Ruddlesden–Popper KLaO4Ti(100) surface, 5.7 Å thick film
functional: DFT-PBEsol
E_surf: 0.95 J/m^2

tetragonal B2C2Y(101) surface in P4/mbm, 7.3 Å thick film
functional: DFT-PBEsol
E_surf: 2.13 J/m^2

orthorhombic GeSc2SeTe3(010) surface in Imm2, 14.5 Å thick film
functional: DFT-PBEsol
E_surf: 0.37 J/m^2

GaInAsBi in P3m1, (11-20) surface, 8.7 Å film
functional: PBE+D3(BJ)
remark: doubtful: it includes the strain energy of another functional's geometry
E_surf: 0.49 J/m^2

tetragonal ordered Zr0.5Hf0.5N(110) surface in P4/mmm, 6.8 Å thick film
functional: PET-OMat-S (machine-learned potential)
E_surf: 1.13 J/m^2

tetragonal Mg2N4SiSn(100) surface in I-4, 11.8 Å thick film
functional: DFT-PBEsol
E_surf: 2.91 J/m^2

monoclinic B2Ba2CaO6(100) surface in C2/m, 4.2 Å thick film
functional: AM05
remark: doubtful: it includes the strain energy of another functional's geometry
E_surf: 1.02 J/m^2

rhombohedral NaSbSeTe(11-20) surface in R3m, 4.2 Å thick film
functional: SCAN
remark: doubtful: it includes the strain energy of another functional's geometry
E_surf: 0.21 J/m^2

orthorhombic PtSi in Pnma, (100) surface, 11.2 Å film
functional: DFT-PBEsol
E_surf: 1.75 J/m^2

rhombohedral ScAlO3 (scandium aluminate) in R3c, (11-20)-oriented surface, 10.1 Å thick film
functional: DFT-PBEsol
E_surf: 1.61 J/m^2

AuCuIn2O4 in C2/m, (010) surface, 6.6 Å film
functional: PET-OMat-S+D3(BJ) (machine-learned potential)
E_surf: 1.09 J/m^2

tetragonal CO4Sn(100) surface in I-4, 4.8 Å thick film
functional: PBE+D3
remark: doubtful: it includes the strain energy of another functional's geometry
E_surf: 0.70 J/m^2